First-principles data

At the r2SCAN+rVV10 level, adsorbed SiH$_{3}$(NiPr$_{2}$) on bare Co(0001) (1.19 intact molecules per nm²) (remark: at best metastable, as a reacted form is lower in r2SCAN+rVV10) shows a shortest interfacial H-Co bond, adsorbate H to substrate Co of 2.00 Å, a largest Δr(C–H) upon adsorption of 0.049 Å, a largest Δr(C–N) upon adsorption of -0.022 Å and a largest Δr(Si–N) upon adsorption of 0.020 Å.